Relaxed structures from a DFT study of Te on S's site in free-standing monolayer 1T-SnS2

They can include metastable forms and reference structures, such as a clean host or a free molecule. Learned potentials proposed many of the starting structures, and made any amorphous part.

A slab (S71Sn36Te, charge -1, net moment 1 μB), relaxed in HSE06:
108
Lattice="21.9573 0 0 -10.9787 19.0156 0 0 0 19" pbc="T T F"
S 12.811 1.047 7.746
S 10.972 4.226 7.746
S 9.146 7.382 7.741
S 12.816 7.39 7.747
S -3.651 10.567 7.742
S -0.011 10.563 7.738
S 3.663 10.565 7.728
S 7.315 10.568 7.729
S 10.989 10.575 7.742
S 14.634 10.571 7.744
S -1.836 13.73 7.73
S 1.828 13.735 7.72
S 5.491 13.731 7.731
S 0 16.911 7.732
S 3.656 16.913 7.743
S 5.465 1.044 7.819
S 9.139 1.055 7.755
S 16.488 1.054 7.805
S 7.314 4.223 7.773
S 14.659 4.226 7.772
S -1.82 7.376 7.801
S 1.819 7.367 7.796
S 5.483 7.383 7.761
S 16.478 7.376 7.77
S -5.494 13.742 7.754
S 9.157 13.744 7.765
S 12.807 13.738 7.775
S -7.322 16.93 7.82
S -3.679 16.913 7.763
S 7.338 16.927 7.801
S 20.153 1.048 7.932
S 1.806 1.067 7.946
S 0.018 4.207 7.928
S 3.632 4.217 7.855
S 18.31 4.217 7.855
S 10.971 16.932 7.857
Sn 7.32 0 9.227
Sn 10.979 -0.002 9.191
Sn 9.154 3.167 9.207
Sn 12.805 3.166 9.203
Sn 7.323 6.34 9.21
Sn 10.981 6.338 9.194
Sn 14.64 6.338 9.216
Sn -5.488 9.512 9.199
Sn -1.829 9.51 9.206
Sn 1.831 9.512 9.197
Sn 5.492 9.514 9.186
Sn 9.151 9.507 9.185
Sn 12.81 9.506 9.193
Sn -7.315 12.673 9.207
Sn -3.659 12.677 9.189
Sn 0 12.678 9.174
Sn 3.658 12.677 9.171
Sn 7.315 12.672 9.188
Sn 10.979 12.673 9.215
Sn -5.49 15.844 9.228
Sn -1.831 15.846 9.188
Sn 1.828 15.845 9.177
Sn 5.486 15.843 9.202
Sn 3.657 19.012 9.211
Sn 3.664 -0.002 9.32
Sn 5.508 3.169 9.27
Sn 16.451 3.163 9.265
Sn 0.002 6.346 9.295
Sn -3.664 6.354 9.261
Sn 3.67 6.36 9.256
Sn -9.14 15.83 9.27
Sn 9.134 15.826 9.26
Sn 7.314 19.011 9.301
Sn 1.869 3.199 9.391
Sn 20.088 3.192 9.399
Sn 10.974 18.963 9.394
S 10.984 8.447 10.641
S 7.321 8.457 10.642
S -5.483 11.628 10.649
S -1.825 11.634 10.639
S 1.833 11.642 10.63
S 5.484 11.622 10.63
S 9.143 11.615 10.645
S 0.009 14.783 10.629
S 3.642 14.774 10.633
S 1.82 17.948 10.643
S 7.367 2.106 10.687
S 10.974 2.103 10.651
S 14.604 2.1 10.678
S 5.52 5.315 10.696
S 9.159 5.287 10.652
S 12.8 5.292 10.654
S 16.443 5.298 10.696
S -3.665 8.485 10.674
S -0.002 8.489 10.683
S 3.685 8.489 10.665
S 14.627 8.453 10.653
S 12.811 11.608 10.653
S -7.289 14.75 10.688
S 7.298 14.745 10.669
S 10.966 14.747 10.699
S -3.651 14.776 10.652
S -5.456 17.939 10.709
S 5.456 17.942 10.689
S -1.815 17.958 10.653
S 3.743 2.107 10.781
S 18.188 2.089 10.777
S -1.863 5.39 10.774
S 1.876 5.373 10.767
S -9.103 17.889 10.783
S 9.095 17.873 10.771
Te 0.022 2.1 11.28
